DFT results

Compound & Case & Method & Remark & Result \\
\hline
initially bare monoclinic HfO2(-111), after adding 5.3 HF per nm² & one impact of a neutral 25 eV Ar atom, incident along the normal, on a line that passes 1.68 Å from H 0.8 Å below the top and 1.51 Å from O 1.7 Å below the top, slab at 0 K & r²SCAN molecular dynamics & not checked against measurements; one trajectory, not a mean & number of broken bonds remaining in the slab 0.00 \\
amorphous SiO₂ covered with Si-CH₃ at 4.1 per 100 Å² & one impact of a neutral 25 eV Ar atom, incident along the normal, aimed at a point 0.1 Å from the highest Si atom, on a line that passes 1.28 Å from H 1.7 Å above the top and 1.40 Å from C 0.8 Å above the top, slab at 0 K & r²SCAN molecular dynamics & not checked against measurements; one trajectory, not a mean; a learned potential made the glass & number of the slab's bonds left broken between the atoms that remain, after relaxing 0.00; bond formation count in the slab between the remaining atoms, after relaxing 0.00 \\
initially bare Si(100), with buckled dimers (p(2×2)), after adding 10.2 Cl per nm² & one impact of a neutral 25 eV Xe atom, incident along the normal, on a line that passes 1.55 Å from Cl 0.7 Å below the top and 1.81 Å from Cl 1.9 Å below the top, slab at 0 K & r²SCAN molecular dynamics & not checked against measurements; one trajectory, not a mean & number of the slab's bonds left broken between the atoms that remain, after relaxing 5; bond formation count in the slab between the remaining atoms, after relaxing 5 \\
half-monolayer O on Mo(110), (2×1) structure with O in threefold-coordinated hollow sites & one impact of a neutral 50 eV Ar atom, incident at 55° from the normal, on a line that passes 1.28 Å from O 1.1 Å above the top and 1.56 Å from Mo at the top, slab at 0 K & r²SCAN molecular dynamics & not checked against measurements; one trajectory, not a mean & number of the slab's bonds left broken between the atoms that remain, after relaxing 7; bond formation count in the slab between the remaining atoms, after relaxing 5 \\
pristine TiN(100) & one impact of a neutral 5 eV H atom, incident along the normal, aimed at a point 0.1 Å from the highest Ti atom, on a line that passes 0.10 Å from Ti 0.2 Å below the top and 0.10 Å from N 2.2 Å below the top, slab at 0 K & r²SCAN molecular dynamics & not checked against measurements; one trajectory, not a mean; leaves out the loss to the electrons, which may be larger & number of broken bonds remaining in the slab 0.00 \\
unsupported monolayer graphene & one impact of a neutral 25 eV Kr atom, incident along the normal, on a line that passes 1.10 Å from C at the top and 1.11 Å from C at the top, slab at 0 K & r²SCAN molecular dynamics & not checked against measurements; one trajectory, not a mean & number of broken bonds remaining in the slab 0.00 \\
free monolayer of h-BN & one impact of a neutral 50 eV Ar atom, incident at 75° from the normal, on a line that passes 1.94 Å from N at the top and 1.56 Å from B at the top, slab at 0 K & r²SCAN molecular dynamics & not checked against measurements; one trajectory, not a mean & number of broken bonds remaining in the slab 0.00 \\